First-principles data

Cd2BeO3 (space group P21) was studied in r2SCAN, where its mean atomic volume equals 11.2 Å^3/atom.

Within r2SCAN, the (210) surface of Ba2MgTeS2 (space group Pnma) is found to have a surface energy σ of 0.47 J m⁻².

Within PBEsol+DMFT at 600 K with a fixed double counting, paramagnetic, TiCrGe (space group P-62m) (double counting: fixed, bands: pbesol, kelvin: 600) is found to have a DMFT gap in the paramagnetic phase of 0.0 eV, a DMFT mass enhancement 1/Z of 2.63, a Sommerfeld coefficient γ per formula unit from DMFT of 41.5 mJ/(mol K²), a long-time μ_loc (DMFT) of 1.63 μ_B and an instantaneous local moment from dynamical mean-field theory of 2.58 μ_B.

BiOS (space group P21/m) was studied in r²SCAN+rVV10, where its E_form equals -0.97 eV per atom.

ScBePS (space group P3m1) was studied in HSE06, where its computed electronic band gap equals 1.21 eV.

Within r²SCANh, Cs2BiCu3S4 (space group P21/m) is found to have a computed smallest direct gap of 1.37 eV, a density of 4.95 g/cm3 and a ΔE vs. competing phases of 31 meV per atom.

Within r2SCAN, TiNb2Mn4Al (space group P4/mmm) is found to have a density of 6.60 g/cm3, an energy of cohesion of 4.37 eV per atom and an electronic DOS g(EF) of 0.728 per eV per atom.

Within r2SCAN, a (112)-oriented surface of NbNiSi (space group Pnma) (spin polarisation off) is found to have a vacuum work function of 4.59 eV.